Calculated properties

Crystal  Space group  Theory  Volume per atom [Å3/atom]
Ag2CdGeS4  I-4  r2SCAN+rVV10  22.7
ordered CdSe0.8S0.2  R3m  r2SCAN+rVV10  27.7
CaPtGa3  I4mm  r2SCAN  19.3
Ru2CuAl3  P-3m1  r2SCAN  13.1